IrSn3Y3 (space group C2/m, No. 12) | DFT (r2SCAN) | mean Bader atomic volume of yttrium 17.3 Å^3 | mean Bader atomic volume of iridium 28.6 Å^3 | mean Bader atomic volume of tin 31.6 Å^3
C11H18N2Sn (space group P-1, No. 2) | r2SCAN+rVV10 | mean Bader atomic volume of nitrogen 12.8 Å^3 | mean Bader atomic volume of hydrogen 6.7 Å^3 | mean Bader atomic volume of tin 15.0 Å^3 | mean Bader atomic volume of carbon 10.5 Å^3
magnesium chromate (MgCrO4) (space group Cmcm, No. 63) | DFT (r2SCAN) | mean Bader atomic volume of magnesium 4.8 Å^3 | mean Bader atomic volume of chromium 7.1 Å^3 | mean Bader atomic volume of oxygen 15.1 Å^3
CuF4Li2 (space group P4_122, No. 91) | r2SCAN+U | mean Bader atomic volume of lithium 3.0 Å^3 | mean Bader atomic volume of copper 8.8 Å^3 | mean Bader atomic volume of fluorine 14.2 Å^3
Al2Ir2Sr (space group I4/mmm, No. 139) | DFT (r2SCAN) | mean Bader atomic volume of strontium 16.9 Å^3 | mean Bader atomic volume of iridium 32.3 Å^3 | mean Bader atomic volume of aluminum 6.8 Å^3
B2Ir5MgZr2 (space group P4/mbm, No. 127) | DFT (r2SCAN) | mean Bader atomic volume of magnesium 4.8 Å^3 | mean Bader atomic volume of zirconium 12.0 Å^3 | mean Bader atomic volume of iridium 19.4 Å^3 | mean Bader atomic volume of boron 6.6 Å^3
B2La3N3Pt2 (space group I4/mmm, No. 139) | DFT (r2SCAN) | mean Bader atomic volume of lanthanum 19.7 Å^3 | mean Bader atomic volume of platinum 18.1 Å^3 | mean Bader atomic volume of boron 5.2 Å^3 | mean Bader atomic volume of nitrogen 15.9 Å^3
Fe7O2F14 (space group P-1) | r2SCAN+U | mean Bader atomic volume of iron 8.7 Å^3 | mean Bader atomic volume of oxygen 14.7 Å^3 | mean Bader atomic volume of fluorine 14.3 Å^3
HoAuSn (space group P63mc) | DFT (r2SCAN) | mean Bader atomic volume of holmium 17.1 Å^3 | mean Bader atomic volume of gold 27.3 Å^3 | mean Bader atomic volume of tin 25.2 Å^3
Ni5PSc (space group P4/mmm, No. 123) | DFT (r2SCAN) | mean Bader atomic volume of scandium 9.3 Å^3 | mean Bader atomic volume of nickel 12.5 Å^3 | mean Bader atomic volume of phosphorus 12.7 Å^3
F3O2Ru2 (space group C2/c, No. 15) | DFT (r2SCAN) | mean Bader atomic volume of ruthenium 10.8 Å^3 | mean Bader atomic volume of oxygen 10.3 Å^3 | mean Bader atomic volume of fluorine 11.9 Å^3
Sb2Te (space group Cmcm, No. 63) | r2SCAN+rVV10 | mean Bader atomic volume of antimony 28.8 Å^3 | mean Bader atomic volume of tellurium 33.1 Å^3